## LiVN2 [I-42d]
r2SCAN results
electron density-of-states effective mass: 0.65 m₀
Nc at 300 K: 1.3e+19 cm⁻³
splitting between the lowest and second-lowest conduction bands: 0.80 eV
hole effective mass: 1.7 m₀
density of states effective mass of holes: 4.7 m₀
effective valence band density of states (300 K): 2.6e+20 cm⁻³